According to r2SCAN+rVV10 shifted to the HSE06 gap, C15H13ClN2O (space group P21) has an onset of direct absorption at 1 per μm of 4.29 eV, a calculated onset above band gap of 0.06 eV, an onset of direct absorption at 10 per μm of 4.29 eV, a direct absorption at 589 nm of 0.00 per μm and an efficiency of an ideal solar cell 0.5 μm thick by direct absorption of 0.0 %. At the r2SCAN shifted to the HSE06 gap level, KNaYF5 (space group C2/c) shows an onset of direct absorption at 1 per μm of 8.60 eV, a calculated onset above band gap of 0.15 eV, an onset of direct absorption at 10 per μm of 9.40 eV, a direct absorption at 589 nm of 0.00 per μm and an efficiency of an ideal solar cell 0.5 μm thick by direct absorption of 0.0 %. According to r2SCAN+rVV10 shifted to the HSE06 gap, BaIn2Se4 (space group I422) has an onset of direct absorption at 1 per μm of 2.92 eV, a calculated onset above band gap of 0.05 eV, an onset of direct absorption at 10 per μm of 3.39 eV, a direct absorption at 589 nm of 0.00 per μm and an efficiency of an ideal solar cell 0.5 μm thick by direct absorption of 5.5 %. According to r2SCAN shifted to the HSE06 gap, tetragonal Ba4ZnTiTa2O12 (space group P4/mmm) has an onset of direct absorption at 1 per μm of 3.87 eV, a calculated onset above band gap of 1.03 eV, an onset of direct absorption at 10 per μm of 4.33 eV, a direct absorption at 589 nm of 0.00 per μm and an efficiency of an ideal solar cell 0.5 μm thick by direct absorption of 0.3 %. At the r2SCAN+U shifted to the HSE06 gap level, rhombohedral Li8MnO6 (space group R-3) shows an onset of direct absorption at 1 per μm of 4.11 eV, a calculated onset above band gap of 0.39 eV, an onset of direct absorption at 10 per μm of 4.29 eV, a direct absorption at 589 nm of 0.00 per μm and an efficiency of an ideal solar cell 0.5 μm thick by direct absorption of 0.0 %. At the r2SCAN+rVV10 shifted to the HSE06 gap level, rhombohedral LiAg2YBr6 (space group R-3) shows an onset of direct absorption at 1 per μm of 4.56 eV, a calculated onset above band gap of 0.33 eV, an onset of direct absorption at 10 per μm of 4.79 eV, a direct absorption at 589 nm of 0.00 per μm and an efficiency of an ideal solar cell 0.5 μm thick by direct absorption of 0.0 %. At the r2SCAN+rVV10 shifted to the HSE06 gap level, C3HI2NS (space group P21/c) shows an onset of direct absorption at 1 per μm of 3.95 eV, a calculated onset above band gap of 0.13 eV, an onset of direct absorption at 10 per μm of 4.11 eV, a direct absorption at 589 nm of 0.00 per μm and an efficiency of an ideal solar cell 0.5 μm thick by direct absorption of 0.0 %. According to r2SCAN+rVV10 shifted to the HSE06 gap, monoclinic ordered K0.5Na0.5TlCl2 (space group P2/m) has an onset of direct absorption at 1 per μm of 4.43 eV, a calculated onset above band gap of 0.44 eV, an onset of direct absorption at 10 per μm of 4.98 eV, a direct absorption at 589 nm of 0.00 per μm and an efficiency of an ideal solar cell 0.5 μm thick by direct absorption of 0.0 %. At the r2SCAN+rVV10 shifted to the HSE06 gap level, Cs2BeTiS4 (space group Fddd) shows an onset of direct absorption at 1 per μm of 3.50 eV, a calculated onset above band gap of 0.30 eV, an onset of direct absorption at 10 per μm of 3.60 eV, a direct absorption at 589 nm of 0.00 per μm and an efficiency of an ideal solar cell 0.5 μm thick by direct absorption of 1.8 %. At the r2SCAN+rVV10 shifted to the HSE06 gap level, CaZn(TeO3)2 (space group C2/c) shows an onset of direct absorption at 1 per μm of 4.60 eV, a calculated onset above band gap of 0.15 eV, an onset of direct absorption at 10 per μm of 4.96 eV, a direct absorption at 589 nm of 0.00 per μm and an efficiency of an ideal solar cell 0.5 μm thick by direct absorption of 0.0 %. At the r2SCAN+rVV10 shifted to the HSE06 gap level, monoclinic C11H10Br2O3 (space group P2_1) shows an onset of direct absorption at 1 per μm of 3.42 eV, a calculated onset above band gap of 0.17 eV, an onset of direct absorption at 10 per μm of 3.70 eV, a direct absorption at 589 nm of 0.00 per μm and an efficiency of an ideal solar cell 0.5 μm thick by direct absorption of 1.7 %. According to r2SCAN+rVV10 shifted to the HSE06 gap, monoclinic C12H12Cl2GaN (space group P2_1) has an onset of direct absorption at 1 per μm of 3.94 eV, a calculated onset above band gap of 0.02 eV, an onset of direct absorption at 10 per μm of 3.96 eV, a direct absorption at 589 nm of 0.00 per μm and an efficiency of an ideal solar cell 0.5 μm thick by direct absorption of 0.0 %.